According to DFT-LDA, a Sb-for-Te substitution (site 3 of 7) in monoclinic HgZn7SeTe7 [Pm] (site fraction 1/14) (remark: doubtful: it includes the strain energy of another functional's geometry) has a substitution energy of 1.11 eV.
At the r2SCAN+rVV10 level, a (110) slab of cubic MgScIrNi [F-43m] (11.0 Å thick) shows a work function of 4.05 eV.
According to HSE06 hybrid DFT, a neutral vacancy on the vanadium sublattice in monoclinic VNbO4 [C2/c] (24-site supercell) has a mean outward shift of the defect site's first shell of neighbours of 0.192 Å and a largest shift of a host atom of 0.259 Å.
At the r2SCAN meta-GGA level, cubic KRbCoF6 [F-43m] shows a density of 3.414 g/cm³, a mean distance to the nearest neighbour of 2.096 Å, a lattice constant a of 8.334 Å, a mean distance from Rb to its 12 nearest neighbours of 2.956 Å and a mean distance from K to its 12 nearest neighbours of 2.956 Å.